Crystal & Space group & System & Theory & Result \\
\hline
(1 0 0)-oriented CaCuSn surface & P4/nmm & slab thickness = 6.7 Å & r2SCAN+D3(BJ)-ATM & surface energy 1.0 J/m² \\
Sr2Ag2PBi & P3m1 & - & DFT (PBEsol) & formation energy -0.6 eV per atom \\